DFT results

With r²SCAN+U, we obtain for CsK2MnP2O8 (space group #12) an electrons per atom (filled shells, P 3p) of 1.1, a band centre from the valence band top (filled shells, P 3p) of -4.73 eV, an electrons per atom (filled shells, O 2p) of 5.1 and a band centre from the valence band top (filled shells, O 2p) of -2.54 eV. With r²SCAN, we obtain for PtNi2Se4 (space group #2) an electrons per atom (filled shells, Ni 3d) of 8.7, a band centre from the Fermi level (filled shells, Ni 3d) of -2.12 eV, an electrons per atom (filled shells, Pt 5d) of 8.6, a band centre from the Fermi level (filled shells, Pt 5d) of -4.06 eV, an electrons per atom (filled shells, Se 4p) of 4.4 and a band centre from the Fermi level (filled shells, Se 4p) of -4.31 eV.